First-principles data

Formula; Symmetry; Method; Reflectance at 450 nm [%]; Reflectance at 550 nm [%]; Reflectance at 633 nm [%]; Reflectance at 650 nm [%]
NbRu3P2; Pmc21, orthorhombic; r2SCAN; 53; 56; 57; 56
Ti3C2; Fddd, orthorhombic; r2SCAN; 40; 42; 46; 47
HfZn2In; P4/mmm, tetragonal; r2SCAN; 52; 54; 51; 49
Heusler ScCu2In; Fm-3m, cubic; r2SCAN; 33; 42; 55; 56
Hf2Ru3Al; P4/mmm, tetragonal; r2SCAN; 49; 47; 45; 45
MnPt4Al3; R-3m, rhombohedral; r2SCAN; 40; 52; 65; 67
Ti2GeC; R-3m; r2SCAN; 52; 50; 48; 48
Sc3GaO; Cmcm, orthorhombic; r2SCAN; 43; 44; 44; 44
Ta2NbMo3; P4/mmm, tetragonal; r2SCAN; 52; 51; 55; 57
La3CSb; P63/mmc, hexagonal; r2SCAN+rVV10; 41; 39; 37; 37
Fe2ZnGa; P4/mmm, tetragonal; r2SCAN; 48; 48; 50; 50
CuNiRhS4; Imma, orthorhombic; r2SCAN; 48; 41; 39; 39